DFT results

Task: estimate the revTPSS result for NiRu (space group Pm-3m) (in the NiCu lattice).
Answer: DOS within ~0.2 eV of EF 0.945 states/eV per atom, average band velocity magnitude at EF 4.935 10⁵ m/s and maximum atom-resolved spin moment 0.000 μ_B

Task: estimate the PBEsol result for IrRuZnGa (space group F-43m).
Answer: DOS within ~0.2 eV of EF 0.933 states/eV per atom and average band velocity magnitude at EF 4.344 10⁵ m/s

Q: What does TPSS give for Zr2PtNiSi4 (space group Pm) (-1.5% equibiaxial strain in (100))?
A: The DOS within ~0.2 eV of EF is 0.535 states/eV per atom.

Q: What does r²SCAN+D3(BJ) give for YPd2Tl3 (space group P6/mmm)?
A: The DOS within ~0.2 eV of EF is 0.426 states/eV per atom.

Task: estimate the rVV10 result for VMnFeGa (space group F-43m) (ε_[111] = +2.4%, uniaxial).
Answer: DOS within ~0.2 eV of EF 0.710 states/eV per atom, average band velocity magnitude at EF 1.831 10⁵ m/s, spin polarization near the Fermi level -85.39 %, maximum atom-resolved spin moment 0.876 μ_B, MAE (positive for easy axis) 0.005 meV per atom and volumetric magnetocrystalline anisotropy Kmc (positive for easy axis, negative for easy plane) 0.059 MJ/m³

Q: What does PBEsol give for CaSc2FeO6 (space group R-3)?
A: The DOS within ~0.2 eV of EF is 0.572 states/eV per atom, the spin polarization near the Fermi level is -100 % and the maximum atom-resolved spin moment is 1.709 μ_B.

Task: estimate the r2SCAN result for La4PTe3 (space group Cmmm).
Answer: DOS within ~0.2 eV of EF 0.481 states/eV per atom

Q: What does r²SCAN+D3(BJ)-ATM give for Ti2Te3 (space group R-3) (+3% equibiaxial strain in (10-10))?
A: The DOS within ~0.2 eV of EF is 0.748 states/eV per atom.

Q: What does optB88-vdW give for Ca2Cu5Al2 (space group P4/mmm) (remark: doubtful)?
A: The DOS within ~0.2 eV of EF is 0.501 states/eV per atom.

Task: estimate the PBEsol+SOC result for MoAl8 (space group I4/mmm).
Answer: DOS within ~0.2 eV of EF 0.496 states/eV per atom

Q: What does LDA give for VIr3 (space group I4/mmm)?
A: The DOS within ~0.2 eV of EF is 0.730 states/eV per atom and the average band velocity magnitude at EF is 4.306 10⁵ m/s.

Task: estimate the PBEsol result for Sc3Ag2In (space group P4/mmm).
Answer: DOS within ~0.2 eV of EF 0.887 states/eV per atom, Voigt–Reuss–Hill shear modulus 35.39 GPa, Young's modulus (Voigt–Reuss–Hill average) 93.32 GPa, second-order elastic constant C11 113.8 GPa, second-order elastic constant C12 66.57 GPa and second-order elastic constant C13 76.54 GPa